{"formula": "hexagonal Zr2BiAs", "sg": "P63/mmc", "case": "indium atom occupying a bismuth lattice site (In_Bi), 1 out of 8", "xc": "SevenNet-l3i5 (machine-learned potential)", "substitution energy E_sub [eV]": 1.02}
{"formula": "trirutile MgBi2O6", "case": "lithium atom occupying a bismuth lattice site (Li_Bi), 1 out of 8", "xc": "r2SCAN", "substitution energy E_sub [eV]": 5.57}
{"formula": "cubic Hf2MoPt", "sg": "Fm-3m", "case": "zinc atom occupying a platinum lattice site (Zn_Pt), 1 out of 8", "xc": "PET-OMat-S (machine-learned potential)", "substitution energy E_sub [eV]": 1.99}
{"formula": "hexagonal Zr4ZnGaC2", "sg": "P-6m2", "case": "tantalum atom occupying a zirconium lattice site (Ta_Zr) (site 1 of 2), 1 out of 16", "xc": "PET-OMat-S (machine-learned potential)", "substitution energy E_sub [eV]": 0.15}
{"formula": "monoclinic MgZn2S3", "sg": "Cm", "case": "indium atom occupying a zinc lattice site (In_Zn), 1 out of 10", "xc": "r2SCAN", "substitution energy E_sub [eV]": 1.87}
{"formula": "monoclinic AgBO2", "sg": "C2/m", "case": "silicon atom occupying a boron lattice site (Si_B), 1 out of 8", "xc": "BLYP", "remark": "doubtful: it includes the strain energy of another functional's geometry", "substitution energy E_sub [eV]": 0.99}
{"formula": "tetragonal Y3Ag2Al", "sg": "P4/mmm", "case": "zinc atom occupying a silver lattice site (Zn_Ag), 1 out of 8", "xc": "r2SCAN", "substitution energy E_sub [eV]": -0.11}
{"formula": "orthorhombic Cd4STe3", "sg": "Amm2", "case": "arsenic atom occupying a tellurium lattice site (As_Te) (site 2 of 2), 1 out of 12", "xc": "r²SCAN+D3(BJ)+SOC", "remark": "doubtful: it includes the strain energy of another functional's geometry", "substitution energy E_sub [eV]": 1.43}
{"formula": "monoclinic Si5C", "sg": "P2/m", "case": "antimony atom occupying a silicon lattice site (Sb_Si) (site 3 of 5), 1 out of 20", "xc": "PBEsol", "substitution energy E_sub [eV]": 0.76}
{"formula": "M-GdTaO4", "case": "lead atom occupying a tantalum lattice site (Pb_Ta), 1 out of 4", "xc": "r2SCAN", "substitution energy E_sub [eV]": 9.93}
{"formula": "monoclinic Mn3Co7Pt2", "sg": "Pm", "case": "iron atom occupying a cobalt lattice site (Fe_Co) (site 2 of 4), 1 out of 14", "xc": "MACE-MPA-0 (machine-learned potential)", "substitution energy E_sub [eV]": -0.04}
{"formula": "HgAl2SeTe3", "sg": "P1", "case": "Sb substituting for Se, 1 in 5", "xc": "TM", "remark": "doubtful: it includes the strain energy of another functional's geometry", "substitution energy E_sub [eV]": 2.07}
{"formula": "orthorhombic Ta3B4", "sg": "Immm", "case": "vanadium atom occupying a tantalum lattice site (12-fold site), 1 out of 15", "xc": "TM", "remark": "doubtful: it includes the strain energy of another functional's geometry", "substitution energy E_sub [eV]": 0.28}
{"formula": "tetragonal Ti4Co", "sg": "I4/m", "case": "iridium atom occupying a cobalt lattice site (Ir_Co), 1 out of 5", "xc": "SevenNet-l3i5 (machine-learned potential)", "substitution energy E_sub [eV]": -1.12}
{"formula": "trigonal K2BaTa3O9", "sg": "P-3m1", "case": "tungsten atom occupying a tantalum lattice site (W_Ta) (site 2 of 2), 1 out of 6", "xc": "r2SCAN", "substitution energy E_sub [eV]": 2.99}
{"formula": "LN-type ZnTiO3", "case": "calcium atom occupying a titanium lattice site (Ca_Ti), 1 out of 8", "xc": "vdW-DF2", "remark": "doubtful: it includes the strain energy of another functional's geometry", "substitution energy E_sub [eV]": 4.88}
{"formula": "GaAl4P4As", "sg": "I-4", "case": "Te substituting for P, 1 in 16", "xc": "PET-OMat-S (machine-learned potential)", "substitution energy E_sub [eV]": 0.77}
{"formula": "A15 V3Al", "case": "rhenium atom occupying an aluminum lattice site (Re_Al), 1 out of 8", "xc": "PET-MAD-S 1.6 (machine-learned potential)", "substitution energy E_sub [eV]": -0.36}
{"formula": "Ag2TcBr6", "case": "Mg substituting for Ag in a sheet, 1 in 8", "xc": "PBEsol", "substitution energy E_sub [eV]": -3.32}
{"formula": "monoclinic AlBiS2", "sg": "C2/m", "case": "lead atom occupying an aluminum lattice site (Pb_Al), 1 out of 8", "xc": "r2SCAN", "remark": "doubtful", "substitution energy E_sub [eV]": 3.48}
{"formula": "monoclinic Hf3Co4Ge2Si2", "sg": "C2/m", "case": "vanadium atom occupying a hafnium lattice site (6-fold site), 1 out of 9", "xc": "r²SCAN+SOC", "remark": "doubtful: it includes the strain energy of another functional's geometry", "substitution energy E_sub [eV]": 1.67}
{"formula": "BeZnTe2", "sg": "Cm", "case": "In substituting for Zn (site 2 of 2), 1 in 8", "xc": "AM05", "remark": "doubtful: it includes the strain energy of another functional's geometry", "substitution energy E_sub [eV]": 1.48}
{"formula": "Bi4Si3O12", "sg": "I-43d", "case": "Se substituting for Si, 1 in 6", "xc": "HSE06", "remark": "doubtful: it includes the strain energy of another functional's geometry", "substitution energy E_sub [eV]": 8.33}
{"formula": "hexagonal Mg2RuIn", "sg": "P63/mmc", "case": "tin atom occupying an indium lattice site (Sn_In), 1 out of 8", "xc": "r²SCAN+rVV10", "substitution energy E_sub [eV]": -0.37}
{"formula": "orthorhombic MoReS3Se", "sg": "Pmm2", "case": "bismuth atom occupying a rhenium lattice site (Bi_Re) (next to 4 S and 2 Se), 1 out of 4", "xc": "r2SCAN", "remark": "doubtful: it includes the strain energy of another functional's geometry", "substitution energy E_sub [eV]": 2.88}
{"formula": "Hf4NiSi", "sg": "P4/mcc", "case": "Al substituting for Ni, 1 in 4", "xc": "PET-OMat-S (machine-learned potential)", "substitution energy E_sub [eV]": 0.35}
{"formula": "CaMn3V4O12", "sg": "Im-3", "case": "S substituting for O, 1 in 24", "xc": "PBEsol", "substitution energy E_sub [eV]": 4.03}
{"formula": "SrNiSi2", "sg": "R-3m", "case": "In substituting for Si, 1 in 16", "xc": "PET-OMat-S (machine-learned potential)", "substitution energy E_sub [eV]": 0.93}
{"formula": "HfFe4Al8", "sg": "I4/mmm", "case": "Zn substituting for Al (12-fold site), 1 in 32", "xc": "MACE-MPA-0 (machine-learned potential)", "substitution energy E_sub [eV]": 0.63}
{"formula": "trigonal ZrTi2N3", "sg": "P-3m1", "case": "carbon atom occupying a nitrogen lattice site (C_N) (site 2 of 4), 1 out of 24", "xc": "r2SCAN", "substitution energy E_sub [eV]": 1.53}
{"formula": "tetragonal MgGa2", "sg": "I4/mmm", "case": "zinc atom occupying a magnesium lattice site (Zn_Mg), 1 out of 9", "xc": "PBEsol", "substitution energy E_sub [eV]": 0.31}
{"formula": "monoclinic YAgSSe", "sg": "P21", "case": "arsenic atom occupying a selenium lattice site (As_Se), 1 out of 8", "xc": "r²SCAN-L", "remark": "doubtful: it includes the strain energy of another functional's geometry", "substitution energy E_sub [eV]": 2.14}